Calculated properties

nitrided SiO2 on Si(001), Si dangling bond (backed by three Si, a model of the Pb1 centre) with added H near the interface, 0.6 Å into the Si from interface 2; DFT (r2SCAN) (remark: one site in one model; a lower structure may be missing; the same calculation in HSE06 missed its lab check); E_b (positive if bound) vs. H_i at a depth of 8.6 Å in Si, at E_F = E_v(Si) 2.25 eV; binding energy E_b vs. H_i located 8.6 Å into the Si (E_F at mid-gap of Si, positive = bound) 2.63 eV; energy released on capture of an interstitial H atom from 8.6 Å inside the Si (E_C − E_F = 0 in Si) 2.50 eV
α-quartz SiO₂(0001) with a surface F density of 9.7 nm⁻², etch step (*O)2SiF2 + COF2(g) → (*O)SiF3 + *OCOF (COF2 breaking the Si-O back bond), simulation cell of 1.44 nm²; HSE06-D3(BJ)//r²SCAN+rVV10 with a CCSD(T) cluster correction (remark: not checked against measurements); adsorption energy E_ads before reaction (negative = exothermic) -0.22 eV; reaction energy from separated reactants to product 0.64 eV
a-InGaZnO (In:Ga:Zn = 1:1:2), O atom (bonded to 2 In and 1 Zn; 2.87 Å from the defect) at interstitial H (charge -1; as a hydroxyl; nearest metals Ga at 2.5 Å, In at 2.7 Å, Ga at 2.8 Å, In at 3.0 Å and Zn at 3.1 Å); LAK on r²SCAN geometries (remark: such values missed their lab check; a learned potential made the glass; the structure isn't a minimum in HSE06; metals trap two of the electrons, and in HSE06 such forms are almost never as stable as charge +1; includes a lasting rearrangement of the glass); nuclear quadrupole coupling constant C_Q of ¹⁷O 5.26 MHz
gas-phase dissociation TaF5(PH3)⁺ (in loosely held pieces) → TaF5⁺ + PH3; ωB97M-V//ωB97X-D3(BJ) (remark: not checked against measurements); dissociation energy at 0 K 4.08 eV
a-InGaZnO (In:Ga:Zn = 2:2:1), O atom (neighbours Zn at 1.97 Å (which has 4 O), In at 2.10 Å (5 O), In at 2.15 Å (5 O), In at 2.55 Å (6 O); 3.25 Å from the defect) at interstitial H (charge -1; as H on metal; nearest metals Ga at 1.6 Å, In at 2.7 Å, Zn at 2.8 Å, In at 3.1 Å and Ga at 3.5 Å); LAK ΔSCF on r²SCAN geometries (remark: not checked against measurements; a learned potential made the glass; usually not the lowest form at this charge; includes a lasting rearrangement of the glass; without the cell's charged background, about 0.2 eV higher per unit of positive charge); oxygen 1s core-level binding energy minus its mean value in the film without defects 0.60 eV
(Ca, Ti)-codoped w-AlN with Ca on 8.33% and Ti on 8.33% of cation sites, film orientation (0001), -3% biaxial strain, single quasi-random Al₄₀Ca₄Ti₄N₄₈ supercell, mono-domain; DFT (r2SCAN) (remark: not checked against measurements); elastic stiffness C11 378 GPa; elastic stiffness C12 171 GPa; elastic stiffness C13 122 GPa; elastic stiffness C33 371 GPa; elastic stiffness C44 87 GPa
a-InGaZnO (In:Ga:Zn = 1:4:1), O atom (bonded to 1 In and 2 Ga; 3.60 Å from the defect) at interstitial H (charge -1; as H on metal; nearest metals Zn at 1.6 Å, Ga at 1.8 Å, Ga at 2.7 Å, Ga at 3.4 Å and Ga at 3.4 Å); LAK on r²SCAN geometries (remark: such values missed their lab check; a learned potential made the glass; usually not the lowest form at this charge); nuclear quadrupole coupling constant C_Q of ¹⁷O 3.84 MHz
dissociation of NiOI into NiO and I in the gas phase; CCSD(T)//ωB97X-D3(BJ) (remark: not checked against measurements); ΔE_diss(0 K) 2.07 eV